Simulation summary

Sn₂SiGe (space group P6₃mc, no. 186) | OFR2 (remark: doubtful: it includes the strain energy of another functional's geometry) | E_mix (ref. SnGe and SnSi, both P63/mmc): 3.906 meV atom⁻¹